Simulation summary

Formula; Case; Theory; Remark; log₁₀ of the forward rate constant kf (s⁻¹) at 200 °C; log₁₀ of the forward rate constant kf (s⁻¹) at 300 °C; log₁₀ of the forward rate constant kf (s⁻¹) at 400 °C
HCOOH* dissociation to HCOO* + H* on C2H5/Ru(10-15) with 5.9 C2H5 species/nm²; A = 1.35 nm²; harmonic transition-state theory on rev-vdW-DF2; "this method missed its lab check on clean surfaces' barriers; the layer rearranges into a higher form than its reference, and a lower one may exist; the layer has a lower arrangement that the search missed; the search may have missed a lower arrangement of the layer"; 12.2; 12.3; 12.5